First-principles data

Formula & Case & Method & Remark & Energy difference between polarization states (up minus down) [J/m2] \\
\hline
ferroelectric Pca2_1 ZrO2(001) film sandwiched between Ti-terminated TiN(111) electrodes under short-circuit conditions & 8 cation planes thick, rock-salt TiN strained to fit the film, abrupt single-domain model, polarization counted from cubic fluorite, with 1/2 O removed and 1/2 F added for each outermost cation at its top interface & PBEsol with a finer k-mesh on r2SCAN+rVV10 geometries & not checked against measurements & -0.22 \\